Simulation summary

## Zr3C4 (Immm), on the lattice of Zr3B4
optB88-vdW results
DOS within ~0.2 eV of EF: 0.352 states/eV per atom

## L21 MnPd2In, +2% equibiaxial strain in (001)
HISS results
DOS within ~0.2 eV of EF: 0.322 states/eV per atom
near-EF spin polarization: -17.64 %
largest local spin magnetic moment μ_spin: 4.564 Bohr magnetons
observed: unstrained MnPd2In (cubic, Fm-3m): ordered moment 4.3 μB (for Mn, 4.2 K)

## monoclinic AuCuO (P21/m), -0.5% equibiaxial strain in (100)
HSE06 results
lattice parameter a: 4.607 Å
cell parameter along the b axis: 6.384 Å
lattice constant c: 6.270 Å
density: 9.970 g/cm³
mean nearest-neighbor separation: 1.927 Å
smallest first-neighbour distance of oxygen: 1.861 Å

## TiTa3Si2C6 (P3m1)
MS-PBEl results
calculated band-gap energy: 0.00 eV

## tetragonal Ba4Ge3O10 (I4/mmm), with the lattice vectors of Ba4Sn3O10
SOGGA11 results
calculated band-gap energy: 0.31 eV

## cubic GaSb, -1.6% equibiaxial strain in (001)
PET-OMAD-S (machine-learned potential) results
volume per atom: 28.1 Å³ per atom

## orthorhombic MnFe8Pt3 (Pmmm)
r2SCAN results
remark: not the ground state; doubtful: it relaxed to a cell whose proportions differ from the given one's by over 8%
magnetic moment: 2.40 μB/atom

## hexagonal AmCl3 (P63/m)
PBEsol results
remark: doubtful
DOS within ~0.2 eV of EF: 1.857 states/eV per atom
near-EF spin polarization: 100 %

## tetragonal YbFCl (P4/nmm), at p = 6 GPa
PBEsol results
harmonic mean of the directional hole effective masses: 0.965 m0
50th-percentile optical transition energy: 10.51 eV

## trigonal Na2BeSnP2 (P3m1)
PBEsol results
electron effective mass m*: 0.40 m0

## MgAg2GeSe4 (P1)
PBEsol+D3 results
remark: doubtful: the gap is so narrow that the bands may be crossed or inverted
calculated band-gap energy: 0.05 eV

## Mo8Ni (I4/mmm)
HSE06 results
DOS within ~0.2 eV of EF: 0.594 states/eV per atom